{"compound": "Y4AsO4Cl", "space_group": "P2/m", "system": "neutral vacant Y site (site 2 of 2), pure-element reservoirs, 30-atom supercell", "method": "DFT-PBE", "formation enthalpy [eV]": 5.88}
{"compound": "ordered In0.5Ga0.5S0.25Se0.75", "space_group": "P3m1", "system": "Cd-for-Ga substitution (site 2 of 2), sublattice concentration 1/8", "method": "DFT-HSE06", "remark": "doubtful", "net spin magnetization integrated over the cell [Bohr magnetons]": 0.500, "max. atomic spin moment m_s [Bohr magnetons]": 0.043}